DFT results

We ran DFT (r2SCAN) on the Gd2Ge2O7(1 1 0) surface (space group C2/m, No. 12) (outermost layer 2 O, subsurface Gd) and found that its μ_loc (topmost Gd atoms) is 6.82 μB.
When a zirconium dopant on an yttrium site (ZrY) in T-YTaO4 (space group I41/a, No. 88) (at the allowed chemical potentials that minimize its formation energy) is calculated with r2SCAN with HSE06 band edges, the midgap formation energy is -0.83 eV.
When the Zr6Ru7Al16(1 1 0) surface (space group Fm-3m, No. 225) (outermost layer Zr2Ru3Al8, subsurface 2 Al and, on the other side, outermost layer 2 Al, subsurface 2 Zr) is calculated with DFT (r2SCAN), the mean surface energy γ is 1.95 J/m2 and the directionally averaged mean tensile surface stress f is 2.0 N/m.
When an indium dopant on a cadmium site (InCd) in AgCuCdSiTe4 (space group I-4, No. 82) (at the allowed chemical potentials that minimize its formation energy) is calculated with r2SCAN+rVV10 with HSE06 band edges, the defect formation energy of the +1 charge state for EF at the valence band edge is 0.11 eV, the defect formation energy of the 0 charge state for EF at the valence band edge is 1.11 eV and the defect formation energy of the -1 charge state for EF at the valence band edge is 2.22 eV.
We ran r2SCAN with HSE06 band edges on O vacancy in AgAuO2 (space group P21/c) (in equilibrium with the phases into which the crystal would decompose) and found that its midgap formation energy is 1.30 eV.
We ran r2SCAN with HSE06 band edges on a holmium dopant on a barium site (HoBa) in Ba2Ti4O9F2 (space group C2/m, No. 12) (at the allowed chemical potentials that minimize its formation energy) (remark: further charges may be stable) and found that its defect formation energy of the +1 charge state for EF at the valence band edge is -2.85 eV.
We ran hybrid DFT (HSE06) on the (10-2) surface of Sn(SeO3)2 (space group P21/c) (ending in O over O and O, from the bulk band edges) and found that its EA is 4.7 eV.
When the (0001) surface of gurimite (Ba3V2O8) (outermost layer Ba, subsurface 3 O, from the bulk band edges) is calculated with hybrid DFT (HSE06), the EA is 0.1 eV.
When a strontium-on-yttrium antisite (SrY) in SrY2O4 (space group Cmcm, No. 63) is calculated with hybrid DFT (HSE06) (remark: further charges may be stable), the (+1/0) charge transition level above the VBM is 0.17 eV, the (+1/0) charge transition level below the CBM is 4.53 eV, the (0/-1) charge transition level above the VBM is 0.67 eV and the (0/-1) charge transition level below the CBM is 4.03 eV.
When the carbon-hafnium pair (CO–HfIn) in bixbyite In2O3 is calculated with hybrid DFT (HSE06), the metastable (+4/+3) charge transition level above the VBM is 1.98 eV, the metastable (+4/+3) charge transition level below the CBM is 0.62 eV, the metastable (+1/0) charge transition level above the VBM is 2.40 eV and the metastable (+1/0) charge transition level below the CBM is 0.20 eV.
When a random solid solution of Cu2ZnGeS1.5Se2.5 (space group I-42m, No. 121) is calculated with DFT (r2SCAN), the average first-neighbour Cu–S interatomic distance is 2.27 Å, the average first-neighbour Cu–Se interatomic distance is 2.40 Å, the average first-neighbour Zn–S interatomic distance is 2.37 Å, the average first-neighbour Zn–Se interatomic distance is 2.46 Å, the average first-neighbour Ge–S interatomic distance is 2.29 Å and the average first-neighbour Ge–Se interatomic distance is 2.40 Å.
We ran DFT (r2SCAN) on a random solid solution of Ti0.925Ce0.075O2 (space group Pbca, No. 61) and found that its ΔHf is -3.3 eV per atom.